Computed values

Task: estimate the rVV10 result for a BiPt2SbY2(11-20) slab [#160] (9.4 Å thick film).
Answer: EA 3.84 eV